rev-vdW-DF2//r2SCAN+rVV10 gives the etch step (*O)3SiF + HF(g) → (*O)2SiF2 + *OH (HF breaking the Si-O back bond) on amorphous SiO2 with 4.1 OH per nm² (at a site where one Si atom starts bonded to F at 1.59, O at 1.60, O at 1.63, O at 1.63 Å, 1.45 nm² cell) (remark: not checked against measurements; one patch of a glass that a learned potential made; one site of one small amorphous model; the reference surface relaxed to a lower form; the surface is metastable, as it has a lower form) an adsorption energy before reaction (negative if bound) of -0.59 eV.